{"formula": "3C-SiC", "sg": "F-43m", "case": "interstitial Ag", "xc": "HSE06 + a hydrogenic model with r2SCAN's band mass", "remark": "a lower state may be missing; less sure for a partly filled d or f shell; this method missed its lab check", "(+/0) level relative to the valence band maximum [eV]": 2.19, "(+/0) level's depth below the conduction band minimum [eV]": 0.04}
{"formula": "Nd-doped polar orthorhombic HfO2 (Pca2₁) with Nd on 6.25% of cation sites and charge-compensating vacancies on 1.56% of O sites", "case": "zero external stress, random alloy modelled by one Hf30Nd2O63 SQS", "xc": "hybrid DFT (HSE06)", "remark": "not checked against measurements; 4f levels left out", "calculated band gap Eg (counting any defect levels) [eV]": 5.00}
{"formula": "a-HfO2 slab with 6.7 surface OH per nm²", "case": "(cyclopentadienyl)tris(dimethylamido)hafnium adsorbed on a full inhibitor layer of benzenethiol (bound by PhSH + OH* → C6H5S* + H2O; 4.2 per nm²), 1.19 nm² surface unit cell", "xc": "transition-state theory on rev-vdW-DF2//r2SCAN+rVV10", "remark": "not checked against measurements; one patch of a glass that a learned potential made; with estimated vibrations", "log10 of the rate coefficient for molecular desorption in s⁻¹ at 150 °C": 11.6}
{"formula": "amorphous indium zinc oxide with an atomic In:Zn ratio of 1:1", "case": "O atom (bonded to 3 In and 1 Zn; 2.79 Å from the defect) at an O vacancy (charge +2; the missing O was bonded to 4 In; nearest metals In at 2.3 Å, In at 2.3 Å, In at 2.3 Å, In at 2.5 Å and In at 3.3 Å)", "xc": "DFT (r2SCAN)", "remark": "not checked against measurements; a learned potential made the glass; the structure isn't a minimum in HSE06; includes a lasting rearrangement of the glass; without the cell's charged background, about 0.2 eV higher per unit of positive charge; with the core hole its sign may differ", "O 1s binding energy shift without final-state effects, relative to the O average in the defect-free film [eV]": 0.18, "initial-state chemical shift of the O 1s XPS binding energy from the same atom's defect-free value [eV]": 0.46}
{"formula": "W(110) (clean surface)", "case": "O atom (in Cl2MoO; bonded to Mo, and to W of the surface) of the adsorbed product of the step MoO2Cl2 → MoOCl2* + O*, adsorbate coverage of 0.88 per nm²", "xc": "r2SCAN on r2SCAN+rVV10 geometries", "remark": "the product may have lower forms", "atoms-in-molecules (AIM) charge on O in the ground state [e]": -1.03, "Bader charge on core-ionised O, counting the hole's positive charge [e]": -0.72, "ΔN_Bader of the adsorbate (core-hole state minus ground state, overestimates charge transfer)": 0.83}
{"formula": "CH3C(C)CC(CH)CH3(ads) → CH3C(C)CCCH3(ads) + CH(ads) on Ru(10-11)", "xc": "rev-vdW-DF2", "remark": "not checked against measurements", "ΔE of reaction with adsorbates at infinite separation [eV]": -0.81}
{"formula": "amorphous indium gallium zinc oxide with an atomic ratio of In:Ga:Zn = 10:1:1", "case": "In atom (bonded to 6 O; 3.79 Å from the defect) at an O vacancy holding one H (charge -1; as H on metal; the missing O was bonded to 3 In; nearest metals In at 2.1 Å, In at 2.2 Å, In at 2.3 Å, In at 2.6 Å and In at 3.6 Å)", "xc": "DFT (r2SCAN)", "remark": "such values missed their lab check, which had only other elements; a learned potential made the glass; it may ionize in a larger cell; metals trap two of the electrons, and in HSE06 such forms are almost never as stable as charge +1", "¹¹⁵In NMR quadrupolar coupling parameter C_Q [MHz]": -317, "quadrupole asymmetry parameter η": 0.79}
{"formula": "L12 Al3Zr(111) with a flat, clean surface", "case": "primitive surface cell", "xc": "PBEsol + Boltzmann transport", "remark": "the same calculation in r2SCAN missed its lab check on pure metals", "diffusivity of surface scattering, 1 - p (0 if perfectly specular)": 0.495, "(ρ − ρ_bulk)·d per surface of a thick film [μΩ cm nm]": 8.53, "diffuse scattering fraction 1 - p before relaxation (0 for specular scattering)": 0.517, "Δρ·d per surface, thick-film limit, p = 0 [μΩ cm nm]": 17.23}
{"formula": "amorphous indium gallium zinc oxide with an atomic ratio of In:Ga:Zn = 1:2:1", "case": "Zn atom (bonded to 5 O; 3.62 Å from the defect) at an O vacancy holding one H (charge -1; as H on metal; the missing O was bonded to 1 In, 2 Ga and 1 Zn; nearest metals Ga at 1.8 Å, In at 2.0 Å, In at 2.2 Å, Zn at 2.5 Å and In at 3.2 Å)", "xc": "LAK on r2SCAN geometries", "remark": "such values missed their lab check; a learned potential made the glass; the structure isn't a minimum in HSE06; metals trap two of the electrons, and in HSE06 such forms are almost never as stable as charge +1", "⁶⁷Zn quadrupole coupling C_Q (eQV_zz/h) [MHz]": 19.1}
{"formula": "SiH3OC(CF3)(CHC(CF3)(O)) surface species on Cu(111)", "xc": "rev-vdW-DF2", "shortest adsorbate-to-substrate O–Cu bond distance [Å]": 2.10, "shortest adsorbate-to-substrate C–Cu bond distance [Å]": 2.05, "d_max(O-C) within the adsorbate [Å]": 1.43, "d_max(C-C) within the adsorbate [Å]": 1.53, "O-Si bond length of the adsorbed species [Å]": 1.70, "d_max(Si-H) within the adsorbate [Å]": 1.50}
{"formula": "amorphous indium gallium oxide with an atomic In:Ga ratio of 1:1", "case": "Ga atom (with a share of the trapped electrons; neighbours O at 1.92, 1.99, 2.06 and 2.16 Å; nearest metal Ga at 2.56 Å; 1.7 Å from the defect) at an O vacancy (charge 0; the missing O was bonded to 1 In and 2 Ga; nearest metals Ga at 1.7 Å, Ga at 1.7 Å, In at 2.5 Å, In at 2.9 Å and Ga at 3.2 Å)", "xc": "LAK ΔSCF on r2SCAN geometries", "remark": "not checked against measurements; a learned potential made the glass", "Ga 2p chemical shift in binding energy, referenced to the average of all Ga sites in the defect-free film [eV]": -0.38}
{"formula": "GeOF2 → GeF2 + O (gas phase)", "xc": "ωB97M-V//ωB97X-D3(BJ)", "remark": "not checked against measurements", "bond dissociation energy at 0 K [eV]": 2.73}